First-principles data

When a Mo atom (in Cl3Mo; bonded to 3 Cl, and to 4 Cu of the surface) of the adsorbed product of the step MoCl4* → MoCl3* + Cl* (earlier: MoCl5 dissociates at its bond to Cl) on clean Cu(111) (coverage 1.14 per nm²) is calculated with r²SCAN+rVV10 (remark: the product may have lower forms), the shortest Mo-Cl bond distance is 2.33 Å, the distance from Mo to its farthest bonded Cl neighbor is 2.42 Å, the minimum Mo–Cu bond distance to the substrate is 2.39 Å, the largest Mo(adsorbate)–Cu(surface) bond distance is 3.08 Å and the height relative to the topmost heavy atom of the surface before adsorption is 2.1 Å.